Simulation summary

PBEsol predicts that the band of the rock of CH3 bonded to N (mixed with the antisymmetric deformation of CH3 bonded to N; Si-N stretch of N bonded to two C and Si; the highest in wavenumber of 4 such; one mode per cell) at the reacting site after the step Hf-O-H* + SiH(NMe2)3 → Hf-O-SiH(NMe2)2* + HNMe2 (earlier: HfCl4 binds at O-H and loses Cl as HCl, then H2O replaces the grafted group's Cl with OH, releasing HCl (three times)) on Q³ α-cristobalite SiO<sub>2</sub>(101) surface (4.9 SiOH nm⁻²) (1.6 nm² cell) (remark: not checked against measurements; the product may have lower forms) has an infrared intensity per cell for polarization perpendicular to the surface of 0.1 km/mol.